Simulation summary

When KCuPdF6 (space group Pmmm) is calculated with r2SCAN, the density is 4.17 g/cm³, the energy above competing phases is 48 meV/atom, the cohesive energy is 3.53 eV/atom and the states at Fermi level is 0.12 per eV per atom.